Calculated properties

Na2CaUSe4 (space group P2/m) was studied in r2SCAN+rVV10, where its CBM effective mass equals 3.00 m_e.
Within r2SCAN+rVV10, Rb2USe2S2 (space group Immm) is found to have a CBM effective mass of 3.40 m_e.
YCuTe2 (space group P-42_1m) was studied in r2SCAN+rVV10, where its CBM effective mass equals 0.56 m_e.
NaCa2HgF8 (space group Pmmm) was studied in r²SCAN, where its CBM effective mass equals 24.00 m_e.
MgCoBr4 (space group C2/m) was studied in r2SCAN+U+rVV10, where its CBM effective mass equals 46.00 m_e.
Within r2SCAN+rVV10, SmHCl2 (space group R3m) is found to have a CBM effective mass of 1.30 m_e.
C8H6CaO5 (space group P21/c) was studied in r2SCAN+rVV10, where its CBM effective mass equals 10.00 m_e.
Within r2SCAN+rVV10, BaYBr5 (space group C2/c) is found to have a CBM effective mass of 1.90 m_e.
Within r2SCAN+rVV10, C17H11LaO11 (space group P-1) is found to have a CBM effective mass of 13.00 m_e.
NaNp2F7 (space group C2/m) was studied in r²SCAN, where its CBM effective mass equals 16.00 m_e.
Within r2SCAN+U+rVV10, CoUI6 (space group P-1) is found to have a CBM effective mass of 5.40 m_e.
Sc2GeTe4 (space group C2/m) was studied in r2SCAN+rVV10, where its CBM effective mass equals 0.35 m_e.
SrNb2O6 (space group C2/m) was studied in r²SCAN, where its CBM effective mass equals 1.30 m_e.
La5As2O10Cl (space group C2/m) was studied in r²SCAN, where its CBM effective mass equals 1.10 m_e.
Within r2SCAN+rVV10, SiBCNH3Cl5 (space group P2_1/m) is found to have a CBM effective mass of 3.60 m_e.
Li2NiZrO4 (space group I-4m2) was studied in r2SCAN+U, where its CBM effective mass equals 0.69 m_e.
Within r2SCAN+rVV10, Cs2KLuSb2 (space group Ibam) is found to have a CBM effective mass of 0.87 m_e.
BiPtF7 (space group P2_1/c) was studied in r²SCAN, where its CBM effective mass equals 1.80 m_e.
Within r²SCAN, Zn2(BO3)(OH) (space group P2_1) is found to have a CBM effective mass of 0.47 m_e.
K3YAs2O6 (space group P-3m1) was studied in r²SCAN, where its CBM effective mass equals 1.30 m_e.
Within r2SCAN+rVV10, Tl2TmInBr6 (space group R3) is found to have a CBM effective mass of 1.50 m_e.
Within r²SCAN, La2O2(O2) (space group Amm2) is found to have a CBM effective mass of 0.78 m_e.
Na2Mn2OSe2 (space group I4/mmm) was studied in r²SCAN, where its CBM effective mass equals 1.30 m_e.
Within r²SCAN, MnCr2Se4 (space group Fd-3m) is found to have a CBM effective mass of 0.60 m_e.